Calculated properties

Compound & Symmetry & System & Theory & Remark & Result \\
\hline
α-GeTe & #160 & Hf at the Ge position (Hf$_\text{Ge}$), chemical potentials referenced to the elemental phases & r²SCAN+rVV10 with HSE06 band edges & not checked against measurements & formation energy with Fermi level in mid gap -1.00 eV; most stable charge with Fermi level in mid gap 2 e \\
ZrO$_2$ & #137 & N at the O position (N$_\text{O}$), chemical potentials referenced to the elemental phases & rev-vdW-DF2 with HSE06 band edges & not checked against measurements & formation energy with Fermi level in mid gap 4.36 eV; most stable charge with Fermi level in mid gap -1 e \\
tetragonal PbTiO3 & P4mm & S on O's site, on the 1b site with 1 Ti neighbours at a mean 1.76 Å, with the pure elements as reservoirs & rev-vdW-DF2 with HSE06 band edges & not checked against measurements & formation energy with Fermi level in mid gap 3.13 eV; most stable charge with Fermi level in mid gap 0.00 e \\
GeAsSe & Pnna & P on Se's site, with the pure elements as reservoirs & r²SCAN+rVV10 with HSE06 band edges & not checked against measurements & formation energy with Fermi level in mid gap 1.53 eV; most stable charge with Fermi level in mid gap -1 e \\
alpha-TeO2 & P41212 & Ta on Te's site, with the pure elements as reservoirs & r²SCAN with HSE06 band edges & not checked against measurements & formation energy with Fermi level in mid gap -5.46 eV; most stable charge with Fermi level in mid gap 1 e \\
zinc blende InP & - & Ni in an interstitial position (Ni$_\text{i}$), chemical potentials referenced to the elemental phases & HSE06 & a lower state may be missing; a hybrid suits this metal reservoir poorly; not checked against measurements & formation energy with Fermi level in mid gap 0.85 eV; most stable charge with Fermi level in mid gap 1 e; formation energy with Fermi level at valence band top (charge +1) 0.14 eV; formation energy with Fermi level at valence band top (charge 0) 1.19 eV \\
tausonite (SrTiO$_3$) & - & Zn at the Ti position (Zn$_\text{Ti}$), chemical potentials referenced to the elemental phases & rev-vdW-DF2 with HSE06 band edges & not checked against measurements & formation energy with Fermi level in mid gap 6.81 eV; most stable charge with Fermi level in mid gap -2 e \\
alpha-quartz GeO$_2$ & #152 & As at the O position (As$_\text{O}$), chemical potentials referenced to the elemental phases & r²SCAN with HSE06 band edges & not checked against measurements & formation energy with Fermi level in mid gap 4.60 eV; most stable charge with Fermi level in mid gap 1 e \\
ordered Hf$_{0.5}$Zr$_{0.5}$O$_2$ & #65 & Bi at the Hf position (Bi$_\text{Hf}$), chemical potentials referenced to the elemental phases & HSE06 & a hybrid suits this metal reservoir poorly; not checked against measurements & formation energy with Fermi level in mid gap 8.12 eV; most stable charge with Fermi level in mid gap -1 e; formation energy with Fermi level at valence band top (charge +1) 6.72 eV; formation energy with Fermi level at valence band top (charge -1) 10.78 eV \\
diamond cubic Si & - & substitutional Li (Li$_\text{Si}$), chemical potentials referenced to the elemental phases & r²SCAN with HSE06 band edges & not checked against measurements & formation energy with Fermi level in mid gap 3.11 eV; most stable charge with Fermi level in mid gap 0.00 e \\
cristobalite-like GeSe$_2$ & #122 & Si in an interstitial position (Si$_\text{i}$), chemical potentials referenced to the elemental phases & r²SCAN+rVV10 with HSE06 band edges & a lower state may be missing; not checked against measurements & formation energy with Fermi level in mid gap 2.00 eV; most stable charge with Fermi level in mid gap 0.00 e \\
zinc blende CdS & - & Na in an interstitial position (Na$_\text{i}$), chemical potentials referenced to the elemental phases & r²SCAN with HSE06 band edges & a lower state may be missing; not checked against measurements & formation energy with Fermi level in mid gap -1.12 eV; most stable charge with Fermi level in mid gap 1 e \\